Compound & Case & Theory & Remark & Kinetic energy of the departing fragment along the surface normal at t = 12.97 fs [eV] & Kinetic energy of the departing fragment along the surface normal at t = 23.71 fs [eV] & Kinetic energy of the departing fragment along the surface normal at t = 37.94 fs [eV] & Kinetic energy of the departing fragment along the surface normal at t = 51.05 fs [eV] & Kinetic energy of the departing fragment along the surface normal at t = 67.38 fs [eV] & Kinetic energy of the departing fragment along the surface normal at t = 84.94 fs [eV] \\
\hline
initially bare amorphous HfO$_{2}$, with O replaced by 2 F at 0.8 per nm² & recoil ejection of Hf from the surface, kick along the outward normal to the Hf atom, which has 5 Hf-O and 1 Hf-F bonds to the surface and lies 1.08 Å below the highest atom, 1.19 nm² cell at 0 K, one trajectory after a recoil of 19.77 eV, the departing fragment being the kicked atoms with any ligands that hung on them, less any that have broken away & r2SCAN molecular dynamics & a learned potential made the glass & 17.34 & 14.62 & 11.57 & 10.14 & 9.31 & 5.05 \\